Computed values

formula	space group	system	functional	density of states within about 0.4 eV of the Fermi level [states/eV per atom]
VWMoPd	P4/nmm	-	HISS	0.504
YCoNi$_3$Sn$_6$	Cm	ε$_{biax}$ = -3% in the (001) plane	HSE06	0.365
HfSn$_4$Se$_7$Te$_3$	P3m1	-	rev-vdW-DF2	0.336
Cd$_3$Y$_3$RhCuZn	P-62c	with the lattice vectors of Mg$_3$Y$_3$RhCuZn	PBEsol	0.651